## monoclinic YLuZn2P2O2 [P2/m]
PBEsol results
strong optical absorption onset E_onset at 10 μm⁻¹: 2.633 eV
R at 589 nm: 31.96 %
optical constant n at 589 nm: 3.599
extinction coefficient at 589 nm: 0.083
optical constant n at 193 nm: 1.349
extinction coefficient at 193 nm: 2.121

## monoclinic LiSeAsS [Cm], -1% (100) biaxial strain
MN12-SX results
strong optical absorption onset E_onset at 10 μm⁻¹: 1.002 eV
R at 589 nm: 38.30 %
optical constant n at 589 nm: 2.736
extinction coefficient at 589 nm: 1.944
optical constant n at 193 nm: 2.009
extinction coefficient at 193 nm: 1.435

## tetragonal Y2SiCrO8 [I-4], at 4 GPa
PBEsol results
strong optical absorption onset E_onset at 10 μm⁻¹: 2.032 eV
R at 589 nm: 23.16 %
optical constant n at 589 nm: 2.731
extinction coefficient at 589 nm: 0.544
optical constant n at 193 nm: 2.397
extinction coefficient at 193 nm: 0.729

## cubic beryllium cadmium mercury telluride Be6CdHgTe8 [F-43m]
r²SCAN-L results
strong optical absorption onset E_onset at 10 μm⁻¹: 2.819 eV
R at 589 nm: 27.11 %
optical constant n at 589 nm: 3.168
extinction coefficient at 589 nm: 0.112
optical constant n at 193 nm: 1.384
extinction coefficient at 193 nm: 2.557

## BeZn3TeS3 [R3m], Cm order with 50% unlike pairs
r²SCAN0 results
strong optical absorption onset E_onset at 10 μm⁻¹: 5.029 eV
R at 589 nm: 16.14 %
optical constant n at 589 nm: 2.343
extinction coefficient at 589 nm: 0.000
optical constant n at 193 nm: 3.394
extinction coefficient at 193 nm: 1.006

## tetragonal K2SnCl4I2 [I4/mmm]
GW (G0W0 from r²SCAN) results
strong optical absorption onset E_onset at 10 μm⁻¹: 4.945 eV
R at 589 nm: 7.613 %
optical constant n at 589 nm: 1.762
extinction coefficient at 589 nm: 0.000
optical constant n at 193 nm: 1.924
extinction coefficient at 193 nm: 0.051

## monoclinic NaZrPO5 [C2/c]
r2SCAN results
strong optical absorption onset E_onset at 10 μm⁻¹: 5.181 eV
R at 589 nm: 8.350 %
optical constant n at 589 nm: 1.813
extinction coefficient at 589 nm: 0.000
optical constant n at 193 nm: 1.636

## orthorhombic Ag2HgSiS4 [Pmn2_1], -1.5% (001) biaxial strain
PBEsol results
strong optical absorption onset E_onset at 10 μm⁻¹: 2.183 eV
R at 589 nm: 28.27 %
optical constant n at 589 nm: 3.212
extinction coefficient at 589 nm: 0.412
optical constant n at 193 nm: 1.997
extinction coefficient at 193 nm: 1.695

## HfS2 [P-6m2]
LDA results
strong optical absorption onset E_onset at 10 μm⁻¹: 1.406 eV
R at 589 nm: 23.00 %
optical constant n at 193 nm: 2.415
extinction coefficient at 193 nm: 1.860
measured: HfS2 (P-3m1): refractive index = 2.49

## tetragonal calcium bismuth oxide Ca5Bi2O2 [P4/mmm], biaxially strained by +3.6% in the (001) plane, cell otherwise fixed
SOGGA11 results
strong optical absorption onset E_onset at 10 μm⁻¹: 1.792 eV
R at 589 nm: 32.55 %
optical constant n at 589 nm: 3.374
extinction coefficient at 589 nm: 0.936
optical constant n at 193 nm: 0.942
extinction coefficient at 193 nm: 1.517

## gamma-tellurium dioxide, uniaxial ε_[001] = +2%, ε⊥ = 0
SG4 results
strong optical absorption onset E_onset at 10 μm⁻¹: 3.307 eV
R at 589 nm: 19.25 %
optical constant n at 589 nm: 2.563
extinction coefficient at 589 nm: 0.000
optical constant n at 193 nm: 1.938
extinction coefficient at 193 nm: 1.606
measured: unstrained TeO2 (paratellurite, P41212): refractive index = 2.41 (single crystal)

## hexagonal rubidium potassium sodium phosphide RbKNaP [P6_3mc]
r2SCAN results
strong optical absorption onset E_onset at 10 μm⁻¹: 1.934 eV
R at 589 nm: 33.21 %
optical constant n at 589 nm: 3.356
extinction coefficient at 589 nm: 1.060
optical constant n at 193 nm: 0.755
extinction coefficient at 193 nm: 0.888

## 8H-SiC [P63mc], +5.4% shear strain between [11-20] and [1-100]
r2SCAN results
strong optical absorption onset E_onset at 10 μm⁻¹: 5.066 eV
R at 589 nm: 20.48 %
optical constant n at 589 nm: 2.654
extinction coefficient at 589 nm: 0.000
optical constant n at 193 nm: 4.043
extinction coefficient at 193 nm: 1.156
measured: unstrained SiC (phase not stated): refractive index = 2.68

## C6H12N2S4 [P-1]
r²SCAN+D3(BJ) results
strong optical absorption onset E_onset at 10 μm⁻¹: 1.372 eV
R at 589 nm: 14.58 %
optical constant n at 589 nm: 1.997
extinction coefficient at 589 nm: 0.608
optical constant n at 193 nm: 1.984
extinction coefficient at 193 nm: 0.580

## monoclinic YScC3N6 [Cm]
PBEsol results
strong optical absorption onset E_onset at 10 μm⁻¹: 3.113 eV
R at 589 nm: 21.08 %
optical constant n at 589 nm: 2.698
extinction coefficient at 589 nm: 0.011
optical constant n at 193 nm: 2.022
extinction coefficient at 193 nm: 1.409

## monoclinic Ag4SiCO6 [Pm]
OFR2 results
strong optical absorption onset E_onset at 10 μm⁻¹: 2.273 eV
R at 589 nm: 20.41 %
optical constant n at 589 nm: 2.594
extinction coefficient at 589 nm: 0.345
optical constant n at 193 nm: 1.912
extinction coefficient at 193 nm: 1.016